Computed values

monoclinic BaLaMnSnO6 in Cm / r²SCAN+U / tin electric field gradient (Vzz) -10.3 ×10²¹ V/m² / asymmetry parameter of the electric field gradient at Sn 0.18
hexagonal W2AlB in P63/mmc / r2SCAN meta-GGA / boron electric field gradient (Vzz) -0.06 ×10²¹ V/m² / asymmetry parameter of the electric field gradient at B 0.00 / B NQCC (absolute value) 0.057 MHz / highest zero-field quadrupole resonance frequency of the B nuclei 0.028 MHz